DFT results

Task: estimate the r2SCAN+rVV10 result for a surface Rh atom (bonded to 9 Rh, and to C and Co of the adsorbate; 0.1 Å above the adsorbate-free surface's top heavy atom) beside the adsorbed product of the step CoCp(CO)2 → Co(C5H5)(CO)* + CO* on bare Rh(111) (coverage 1.01 per nm²) (remark: the product may have lower forms).
Answer: minimum bond distance r$_{min}$(Rh–Rh) 2.63 Å, Rh-Rh bond length (max) 2.77 Å, Rh(surface)-C(adsorbate) bond distance 2.11 Å and Rh(surface)-Co(adsorbate) bond distance 2.59 Å